HfNbS₄ (P3̄m1) / DFT (r2SCAN) / density of states N(E) averaged over approximately E_F ± 0.4 eV: 0.327 states/eV per atom
W2Co5Mo (Cmmm) / DFT (PBE) / magnetization M: 0.20 Bohr magnetons per atom
tantalum trialuminide, (100) thin film, roughly 8 Å in thickness, outermost Al sites occupied by Ga / DFT (PBEsol) / density of states N(E) averaged over approximately E_F ± 0.2 eV: 0.578 states/eV per atom
HfTi3O8 (Cmmm), neutral Ti vacancy (site 1 of 2), 24-atom cell, from the pure elements / DFT (PBEsol) / formation enthalpy: 15.35 eV
InGaAl2N4 (P-42m), Pb substituting for Ga, 1 in 4 / WC / computed widest DOS gap near the Fermi level E_F: 0.866 eV / computed occupied-unoccupied gap: 0.000 eV
(001)-oriented Co₂GeSi surface (P2₁), film 9.0 angstroms in thickness / SevenNet-l3i5 (machine-learned potential) / specific surface energy: 1.58 J/m²
6R-calcium disilicide (R3̄m), neutral silicon self-interstitial, Si-rich environment, 24 atoms per supercell / PET-MAD-S 1.6 (machine-learned potential) / formation enthalpy: 2.40 eV
(112̄0)-oriented 2H-calcium digermanide surface, film 6.0 angstroms in thickness / DFT (PBEsol) / mean nearest-neighbour distance: 2.633 Å / vertical distance between the film's topmost and bottommost nuclei: 4.456 Å / separation of the closest pair of atoms: 2.464 Å
(112̄0)-oriented sodium ferrite surface (R3̄m), film 5.7 angstroms in thickness / DFT (LDA) (remark: doubtful) / spin polarization P close to the Fermi level: -20.04 %
Si₃Ge₃N₈ (Pm), substitutional carbon on the nitrogen site (site 5 of 8), C doping level: 6.25% / PBE0@PBE (remark: doubtful) / computed widest DOS gap near the Fermi level E_F: 2.564 eV
gallium(III) phosphide / GFN1-xTB (tight binding) / polycrystalline shear modulus in the Voigt-Reuss-Hill approximation: 38.38 GPa / Young's modulus (Voigt–Reuss–Hill average): 97.16 GPa / elastic stiffness coefficient c11: 105.3 GPa / elastic stiffness coefficient c12: 51.05 GPa / elastic stiffness coefficient c44: 48.44 GPa / Poisson's ratio (Hill): 0.266 [lab value: shear modulus 56.5 GPa, Young's modulus 140 GPa, C11 141.2 GPa (cubic ZnS structure), C12 63 GPa (cubic, single crystal, 298 K), C44 70.33 GPa (single crystal, 300 K), Poisson's ratio 0.31 (single crystal)]
Ag4Al (R-3m), (10-11) surface, 7.5 Å film / EAM (force field) / specific surface energy: 1.08 J/m²
Pd₄Al₃Ge (R3), substitutional silicon on the germanium site, substitution level 1/4 / DFT (PBE) / ΔE_sub: -0.32 eV
PdNiSi (P31m), substitutional platinum on the nickel site, substitution level 1/9 / DFT (PBEsol) / density of states N(E) averaged over approximately E_F ± 0.4 eV: 0.254 states/eV per atom
(001)-oriented Co₂Cu₂Al surface (I4/mmm), film 7.3 angstroms in thickness / DFT (PBE) / mean nearest-neighbour distance: 2.463 Å / vertical distance between the film's topmost and bottommost nuclei: 5.755 Å / separation of the closest pair of atoms: 2.455 Å
fcc Ir (Fm-3m), neutral Ir interstitial, 27-atom cell, from the pure elements / GFN1-xTB (tight binding) / formation enthalpy: 4.86 eV
Ti₃MoN₂ (Imm2), neutral molybdenum antisite on the titanium site (site 3 of 3), biaxially strained by -3% in the (001) plane (tetragonal {001}), cell of 30 atoms, relative to the elemental phases / PET-MAD-S 1.6 (machine-learned potential) / formation enthalpy: 1.59 eV
Hf3NbN4 (C2/m) / DFT (PBE) / density of states N(E) averaged over approximately E_F ± 0.4 eV: 0.305 states/eV per atom
(112̄0)-oriented w-boron nitride surface, film 8.9 angstroms in thickness / DFT (LDA) / electron affinity (EA): 3.23 eV [lab value: BN (cubic, F-43m): electron affinity -0.3 eV]
K5Sr2Bi3 (I4/mmm) / PET-OMat-S (machine-learned potential) / polycrystalline shear modulus in the Voigt-Reuss-Hill approximation: 8.38 GPa / Young's modulus (Voigt–Reuss–Hill average): 20.95 GPa / elastic stiffness coefficient c11: 25.53 GPa / elastic stiffness coefficient c12: 9.90 GPa / elastic stiffness coefficient c13: 8.51 GPa / elastic stiffness coefficient c33: 21.67 GPa
InGa3Se4, Hg substituting for In in a sheet, 1 in 4 / DFT (r2SCAN) / a: 3.843 Å / unit-cell edge length b: 6.689 Å / geometric thickness (center to center of the outermost atoms): 5.056 Å / ⟨d⟩ from the doped site to its 4 NNs: 2.637 Å / ΔA_atom/A_atom: 0.934 %
(112̄0)-oriented Hg₃SeTe₂ surface (P3m1), film 6.8 angstroms in thickness / PET-OMat-S (machine-learned potential) / specific surface energy: 0.12 J/m²
SnGe4Si7 (P1), neutral Si interstitial, 24-atom cell, from the pure elements / DFT (LDA) (remark: doubtful: it includes the strain energy of another functional's geometry) / formation enthalpy: 3.16 eV
Sc3AlN4 (P21/m) / PET-OMat-S+D3(BJ) (machine-learned potential) / E_form: -1.89 eV/atom